Calculated properties

Q: What does transition-state theory on RPBE//r²SCAN+rVV10 give for the reaction O-Zr(C5H5)(OH)2* + H2O → O-Zr(OH)3* + CpH (co-reactant's ligand exchange; following O-H* + ZrCp(NMe2)3 → O-Zr(C5H5)(NMe2)2* + HNMe2 and then O-Zr(C5H5)(NMe2)2* + H2O → O-Zr(C5H5)(NMe2)(OH)* + HNMe2 and then O-Zr(C5H5)(NMe2)(OH)* + H2O → O-Zr(C5H5)(OH)2* + HNMe2; the grafted Zr is bonded to one O of the surface) on (101) face of α-cristobalite (SiO$_2$) bearing 4.9 single silanols (≡Si–OH) per square nanometre (1.63 nm² supercell) (remark: r2SCAN+rVV10 missed its lab check on barriers; a higher saddle may lie on the way; a lower path may exist)?
A: The lg(r/s⁻¹) per vacant site for reaction from the gas phase at 100 °C and 1 Torr is -7.1, the lg(r/s⁻¹) per vacant site for reaction from the gas phase at 200 °C and 1 Torr is -5.2, the lg(r/s⁻¹) per vacant site for reaction from the gas phase at 300 °C and 1 Torr is -3.9 and the lg(r/s⁻¹) per vacant site for reaction from the gas phase at 400 °C and 1 Torr is -3.0.

Task: estimate the harmonic transition-state theory on r²SCAN+rVV10//rev-vdW-DF2 result for CH$_2$CNCCH$_2$* dissociation to CH$_2$CNCCH* + H* on the CoSi$_2$(110) surface exposing both Co and Si (remark: the same calculation in rev-vdW-DF2 missed its lab check on barriers).
Answer: log10 k$_{fwd}$ (s⁻¹) at 200 °C 5.0, log10 k$_{fwd}$ (s⁻¹) at 300 °C 6.3, log10 k$_{fwd}$ (s⁻¹) at 400 °C 7.3 and log10(k$_{rev}$/s⁻¹) at 300 °C, per site at unit coverages 8.9

Task: estimate the r2SCAN result for an O atom (bonded to 3 In and 1 Zn; to 2 In and 2 Zn without the defect; 2.03 Å from the defect) at an O vacancy (charge 0; the missing O was bonded to 1 In and 3 Zn; nearest metals Zn at 1.6 Å, In at 1.6 Å, Zn at 2.2 Å, Zn at 2.8 Å and In at 3.3 Å) in a-In-Zn-O (cation ratio In:Zn = 1:2) (remark: not checked against measurements; a learned potential made the glass; it may ionize in a larger cell; with the core hole its sign may differ).
Answer: O 1s XPS binding energy shift (initial-state approximation) referenced to the mean of all O sites in the defect-free film 0.07 eV and initial-state O 1s core-level binding energy shift relative to the same atom in the defect-free structure 0.19 eV

Q: What does a mean-field microkinetic model on RPBE//rev-vdW-DF2 (worse than guessing on published processes) give for thermal ALD of Ti$_5$Si$_3$ on Si/Ti-terminated Ti$_5$Si$_3$(0001) using TiCl$_4$ and then SiH$_2$Cl$_2$ (doses: 10 Pa for 2 s then 100 Pa for 10 s, with 5 s purges) (remark: this model missed its lab check; some by-products' volatility is assumed; etching, with solid TiCl3 favoured; that may be false, as this functional puts deposition too far uphill)?
A: The net Si deposition per ALD cycle at 100 °C is -0.13 atoms/nm² and the net Ti deposition per ALD cycle at 100 °C is -0.22 atoms/nm².

Task: estimate the PBEsol on HSE06 geometries result for fluorine substituting for oxygen neighboring germanium substituting for aluminum in α-aluminum oxide (charge -1, spin 1/2, about C1 symmetry, nucleus: Al with 6 O at 1.87 to 2.03 Å, 3.03 Å from the atom with the most spin) (remark: this charge is never the stable one; the isotropic part lacks core polarization).
Answer: a$_{iso}$(²⁷Al) 39.9 MHz and axial part b of the aluminum-27 hyperfine interaction (A∥ = A$_{iso}$ + 2b) 3.76 MHz

Task: estimate the HSE06 on r²SCAN geometries result for an O atom (bonded to 3 In and 1 Zn; 3.20 Å from the defect) at an O vacancy (charge 0; the missing O was bonded to 3 In and 1 Zn; nearest metals In at 1.7 Å, In at 2.2 Å, Zn at 2.3 Å, In at 2.7 Å and Zn at 3.4 Å) in a-In-Zn-O (cation ratio In:Zn = 2:1) (remark: such values missed their lab check; a learned potential made the glass; it may ionize in a larger cell).
Answer: ¹⁷O C_Q -2.56 MHz

Task: estimate the r²SCAN+rVV10 + transition-state theory with a kT/h prefactor result for an interface-adjacent O vacancy for o-Hf$_{0.5}$Zr$_{0.5}$O$_2$(100) on a-Al$_2$O$_3$ (2.3 Å into the amorphous Al2O3 from interface 1, total charge 0, reaction: the O vacancy + H2 → 2 H on its cations) (remark: one path at one site in one model; not checked against measurements).
Answer: log10 k$_f$ (k$_f$ in s⁻¹, ZPE-corrected) at 125 °C 3.2, log10 k$_f$ (k$_f$ in s⁻¹, ZPE-corrected) at 400 °C 7.4, log10 k_−1 (k_−1 in s⁻¹, reverse step, ZPE-corrected) at 125 °C -12.9 and log10 k_−1 (k_−1 in s⁻¹, reverse step, ZPE-corrected) at 400 °C -2.1

Q: What does PBE0-D3(BJ) on r²SCAN+rVV10 geometries give for the reaction Ge-Se + HCl → Ge-Cl + H-Se of one molecule with one Ge-Se bond in amorphous GeSe2 (at one 2.35 Å bond picked as typical, with the attacked Ge bonded to 4 Se, and the leaving Se to 2 Ge at an angle of 107° to the bond) (remark: not checked against measurements; a learned potential made the glass)?
A: The initial-state energy (molecule next to the bond) referenced to the free gas and the bare glass is 0.26 eV.

Q: What does r2SCAN give for Re migration in bulk Rh (remark: this method missed its lab check; not relaxed in its magnetic state)?
A: The E(Re_Rh + V_Rh pair) − E(most stable Re state there) is 1.76 eV.

Task: estimate the HSE06-D3(BJ)//r²SCAN+rVV10 with a ωB97M-V cluster correction result for the etch step (*Si)2(*SiI)SiI + HF(g) → (*Si)2(*SiI)SiF + HI(g) (HF replacing I) on (2×1) Si(100) with one iodine atom chemisorbed on each atom of the surface dimers (1.18 nm² surface cell) (remark: not checked against measurements; includes the strain of a crowded layer).
Answer: ΔE$_{ads}$ prior to reaction (< 0 when bound) -0.19 eV, E$_{rxn}$ (non-interacting products minus non-interacting reactants) -0.16 eV, relative energy of the adsorbed product state (separated reactants = 0) -0.52 eV and E$_{des}$ of the gaseous product 0.36 eV

Q: What does LAK on r²SCAN geometries give for InN (P63mc) with C on 1.39% of the In sites (4.5×10²⁰ cm⁻³) (periodic array of neutral dopants, at the undoped r2SCAN lattice, site symmetry m, no spin-orbit coupling) (remark: not checked against measurements)?
A: The free-electron-to-donor ratio n/N$_D$ is 1.

Task: estimate the RPBE on rescaled PBEsol geometries result for adsorbed atomic Cu on the (100) surface of TiN (Fm-3m) (unreconstructed, with the step along [010], on the vicinal (501) surface with terraces 10.5 Å wide, one Cu per 8.4 Å of step) (remark: the same calculation in r2SCAN+rVV10 missed its lab check).
Answer: step binding energy (most stable step site vs. most stable terrace site, positive if the step is favored) 0.84 eV, step energy change Δβ per unit length (Cu moved from terrace to step) -99 meV/Å, log10 of the step-to-terrace site occupancy ratio (most stable site of each, dilute Boltzmann estimate at 25 °C) 14.3, log10 of the step-to-terrace site occupancy ratio (most stable site of each, dilute Boltzmann estimate at 200 °C) 9.0 and log10 of the step-to-terrace site occupancy ratio (most stable site of each, dilute Boltzmann estimate at 400 °C) 6.3

Q: What does finite-field PBEsol give for those unreacted N-H bonds that were held in place (12 per cell) around the step N-H* + SiMe3(NMe2) → N-SiMe3* + HNMe2 on NH$_2$/H-terminated AlN(10-10) (one NH$_2$ on each surface Al, one H on each surface N) (cell area 0.9 nm²) (remark: not checked against measurements; each bond is taken as a local mode)?
A: The summed IR stretch intensity (before the step, E ⊥ surface) is 96 km/mol.

Q: What does HSE06 (partly with r²SCAN force constants) + T-matrix and Boltzmann transport give for boron substituting for indium in ZnInGaO$_4$ (indium gallium zinc oxide) (R3m, No. 160) (ordered structural model, 1×10²⁰ neutral defects per cm³, boron displaced from the lattice site on relaxation, like an interstitial with an adjacent vacancy) (remark: the same calculation in r2SCAN missed its lab check; the real, disordered material conducts heat much less well)?
A: The average phonon-defect relaxation rate 1/τ at 1.5 THz, force-constant change only is 15 ns⁻¹.

Task: estimate the HSE06 result for C on Si's site next to a vacancy of Si in 3C-SiC (F-43m) (in its lowest form at each charge) (remark: the spin is unsure; not checked against measurements).
Answer: variation in defect formation energy with Fermi level at the top of the valence band, charge state -1, isotropic volume change of -1.5% -175 meV, variation in defect formation energy with Fermi level at the top of the valence band, charge state -1, isotropic volume change of +1.5% 155 meV, formation energy shift for q = -1 at E$_F$ = E$_V$ under -2% in-plane biaxial strain on (001), energetically preferred orientation -505 meV, formation energy shift for q = -1 at E$_F$ = E$_V$ under +2% in-plane biaxial strain on (001), energetically preferred orientation -25 meV, E$_{form}$(ε = -1%) − E$_{form}$(ε = 0), uniaxial σ ∥ [110], q = -1, E$_F$ = E$_V$, lowest-energy orientation -183 meV and E$_{form}$(ε = +1%) − E$_{form}$(ε = 0), uniaxial σ ∥ [110], q = -1, E$_F$ = E$_V$, lowest-energy orientation -27 meV

Task: estimate the r²SCAN+rVV10 result for one C atom on free-standing monolayer 1H-WSe$_2$ lacking two Se atoms, one from each face and as near each other as possible (at its landing site).
Answer: absolute height relative to the sheet midplane 0.62 Å, C Bader charge -1.31 e, PAW-sphere magnetic moment of C 0.00 μB, closest C···W contact distance between guest and sheet 1.97 Å, largest shift in position of a sheet atom 0.26 Å and total spin magnetic moment 0.00 μB

Task: estimate the RPBE on r²SCAN geometries result for Ge on Au's site in AuAl2 (Fm-3m) (remark: not checked against measurements).
Answer: defect formation energy of dissolved Ge, chemical potentials fixed by bulk Ge and bulk Au 1.53 eV

Q: What does HSE06 give for an interstitial nitrogen atom in monoclinic zirconium dioxide (P2$_1$/c, No. 14) (spin magnetic moments of 0 and 1 μB in charge states +5 and +4, respectively, metastable in charge state +5) (remark: a lower electronic state was found; one charge is never the lowest (negative U); an unsure charge correction; such values missed their lab check)?
A: The relaxation energy in charge state +5, from the equilibrium geometry of charge state +4 is 1.62 eV, the S$_{HR}$ in charge state +5, from the geometry of charge state +4 is 32, the effective mode energy in charge state +5, one-dimensional +5/+4 configuration coordinate is 47 meV, the relaxation energy in charge state +4, from the equilibrium geometry of charge state +5 is 1.56 eV, the S$_{HR}$ in charge state +4, from the geometry of charge state +5 is 30 and the effective mode energy in charge state +4, one-dimensional +5/+4 configuration coordinate is 48 meV.

Task: estimate the HISS + one-dimensional multiphonon theory with HSE06 coupling result for Co on La's site in hexagonal La2O3 (P-3m1) (net spin 4 μB at charge 0 and 3 μB at charge -1) (remark: depends on where the coupling is taken; such values missed their lab check badly, and real capture can be far faster).
Answer: σ$_n$ (direct multiphonon, 300 K, q = 0) 4.8e-24 cm²

Task: estimate the transition-state theory with Eckart tunneling on ωB97M-V//ωB97X-D3(BJ) result for the gas-phase proton-transfer reaction Zr(OH)F$_3$ + H$_2$O → Zr(OH)$_2$F$_2$ + HF (remark: this method missed its lab check on rates).
Answer: log10 per-collision reaction probability (HPL, 100 °C) -6.3, log10 per-collision reaction probability (HPL, 200 °C) -5.2, log10 per-collision reaction probability (HPL, 300 °C) -4.7 and log10 per-collision reaction probability (HPL, 400 °C) -4.5

Task: estimate the r²SCAN on r²SCAN+rVV10 geometries result for the reaction Si-O + CH3OH → Si-OCH3 + H-O of one molecule with one Si-O bond in PSG with a 1:8 P:Si atomic ratio (modeled as Si$_{32}$P$_4$O$_{74}$) (site selected as typical, Si–O distance 1.61 Å, first shell of 4 O for the attacked Si and 2 Si for the leaving O, Si–O–Si = 162°) (remark: barely checked against measurements; the glass is a bond-switching model; probably about 0.2 eV too low, to judge by coupled cluster on molecules).
Answer: transition-state energy relative to the gas-phase molecule and pristine glass 1.93 eV and activation energy relative to the molecule's lowest-energy state next to the bond 2.09 eV

Task: estimate the TASK on r²SCAN geometries result for heavily boron-doped In$_2$O$_3$ (Ia-3) with 6.25% indium-site substitution (1.9×10²¹ cm⁻³) (r2SCAN cell dimensions of the dopant-free crystal, periodic neutral dopants on 6-coordinate sites with O ligands, local point group 1, spin-orbit effects excluded) (remark: not checked against measurements; another form is close in energy, and other methods may prefer it).
Answer: calculated average position of the impurity-derived gap band with respect to the valence band top 0.20 eV, calculated in-gap impurity band minimum (energy above the VBM) 0.04 eV, calculated energy above the VBM of the top of the impurity band in the bandgap 0.33 eV, in-gap impurity band filling 100 %, B character of the in-gap impurity band 0.0 % and contribution of the atoms neighboring B to the in-gap impurity band 60 %

Q: What does HSE06 give for a Si dangling bond (backed by three N) after F addition, near the interface of Si$_3$N$_4$ on the polar faces of GaN (a-Si$_3$N$_4$/GaN(000-1) N-face, interface 2, 1.0 Å into the a-Si$_3$N$_4$) (remark: one site in one model; the site was built around H, so may be tight; a lower structure may be missing; not checked against measurements)?
A: The F binding energy (positive if bound) relative to interstitial F 4.7 Å into amorphous Si$_3$N$_4$, Fermi level at the VBM of GaN is 3.48 eV, the binding energy of F referenced to interstitial F (4.7 Å into the amorphous Si$_3$N$_4$), Fermi energy at mid-gap of GaN, positive = bound is 2.55 eV and the E$_b$,F (positive if bound) w.r.t. interstitial F 4.7 Å into amorphous Si$_3$N$_4$ at E$_F$ = E$_C$(GaN) is 2.40 eV.

Q: What does harmonic transition-state theory on RPBE//rev-vdW-DF2 give for the reaction Al(EtCp)Cl2* → Al(EtCp)Cl* + Cl* on Al-terminated NiAl(100)?
A: The log10 of the reactive sticking coefficient at 300 °C is 0.0.

Q: What does r2SCAN give for an O atom (bonded to 3 Ga; 3.11 Å from the defect) at interstitial H (charge -1; as a hydroxyl; nearest metals Ga at 2.5 Å, Ga at 2.5 Å, Ga at 2.8 Å, Ga at 2.9 Å and Ga at 3.1 Å) in Ga$_2$O$_3$ in the amorphous phase (remark: such values missed their lab check; a learned potential made the glass; metals trap two of the electrons)?
A: The ¹⁷O C_Q is 5.14 MHz and the EFG asymmetry parameter η is 0.14.

Task: estimate the LAK on r²SCAN geometries result for an O atom (bonded to 1 Ga and 3 Zn; 3.69 Å from the defect) at an O vacancy holding one H (charge +1; as H on metal; the missing O was bonded to 1 Ga and 2 Zn; nearest metals Ga at 1.7 Å, Zn at 1.9 Å, Zn at 3.3 Å, Zn at 3.3 Å and Ga at 3.3 Å) in a-Ga-Zn-O (cation ratio Ga:Zn = 1:2) (remark: such values missed their lab check; a learned potential made the glass).
Answer: ¹⁷O C_Q 2.13 MHz

Q: What does HSE06 give for phosphorus substituting for silicon in zircon (ZrSiO$_4$) (charge -2, spin 1/2, about C1 symmetry, nucleus: P with 3 O at 1.65 to 1.83 Å and 1 Si at 2.45 Å, part of the defect and with the most spin) (remark: this charge is never the stable one; the isotropic part lacks core polarization)?
A: The isotropic ³¹P hyperfine coupling constant is 1804 MHz and the ³¹P anisotropic hyperfine coupling constant b (A∥ = a + 2b) is 184 MHz.

Q: What does rev-vdW-DF2 give for C at the transition state for diffusion into the stepped Ru(10-15) surface (C coverage 1.0 atoms/nm², between the most stable subsurface sites at depths of up to 2.15 Å and 2.15–4.3 Å)?
A: The Δr$_{max}$ (host atoms) is 0.51 Å and the deformation energy E$_{def}$ of the host lattice is 2.04 eV.

Q: What does ωB97M-V/SMD//B3LYP-D4 give for the initial TS of Si-N bond breaking in Si(NH$_2$)(OH)$_2$-NH$_2$ (silicon nitride cluster model) by OH⁻ in the presence of N(CH$_3$)$_4$⁺ in aqueous solution (3 further explicit waters, etchant at 1 mol/L, its parts already together, associative path; at this point: Si-O forms and H transfer)?
A: The Si-N WBO (bond to leaving group) is 0.80, the IAO-derived charge of the silicon center is 1.82 e, the q$_{IAO}$(leaving N) is -1.05 e and the Wiberg index for the partially formed Si-O bond is 0.15.

Task: estimate the r²SCAN-D4/SMD//B3LYP-D4 result for the aqueous cleavage of the Si-N bond of SiH(OH)2-NHSiH3 (a cluster model of silicon nitride) by H3PO4 with H3O⁺ (3 further explicit waters, etchant at 1 mol/L, its parts already together, associative path) (remark: this method missed its lab check; the change with temperature is unreliable; ωB97M-V's Si-N barriers are far below those from measured etch rates).
Answer: per-bond log10 TST rate (rate in s⁻¹) for 1 M preassociated etchant at T = 80 °C 8.6 and per-bond log10 TST rate (rate in s⁻¹) for 1 M preassociated etchant at T = 160 °C 7.6

Task: estimate the PBE0-D3(BJ) on r²SCAN+rVV10 geometries result for the reaction Si-O + H2S → Si-SH + H-O of one molecule with one Si-O bond in SiO$_2$ glass with six Si atoms per OH group (represented by Si$_{36}$O$_{75}$H$_6$) (at the bond giving the lowest saddle point located) (remark: barely checked against measurements; the glass is a bond-switching model; probably about 0.2 eV too low, to judge by coupled cluster on molecules).
Answer: activation energy relative to the molecule's lowest-energy state next to the bond 1.38 eV

Task: estimate the HSE06 result for N_O defect near the interface between amorphous HfO$_2$ and the amorphous InGaZn$_4$O$_7$ beneath it (layer: amorphous HfO$_2$, distance from interface 2: 2.8 Å, bonded atoms: 3 Hf + 1 Zn) (remark: one site in one model; one charge is only metastable; includes a wider rearrangement of the stack; not converged with the cell's size; this method missed its lab check; includes rebonding).
Answer: vertical trap level E$_T$ − E$_V$(a-InGaZn$_4$O$_7$) for charge 0 → +1 0.17 eV, reorganisation energy released in charge state +1 after vertical charge transition from 0 2.31 eV and mass-weighted displacement ΔQ between charge states +1 and 0 6.9 amu^½ Å